{"formula": "monoclinic GeMnO3", "case": "Bi at the Ge position, on 1 of 8 sublattice sites", "xc": "B3LYP", "remark": "not the ground state", "calculated HOMO-LUMO gap [eV]": 1.870, "net spin magnetic moment per cell [μ_B]": 39, "highest spin moment of any atom [μ_B]": 4.384}
{"formula": "CuO5Ti2", "sg": "C2/c", "case": "neutral O-site vacancy (4-fold site), 32-site supercell", "xc": "r²SCAN", "mean radial displacement of the defect's first coordination shell (positive outward) [Å]": 0.173, "largest displacement of a host atom [Å]": 0.357}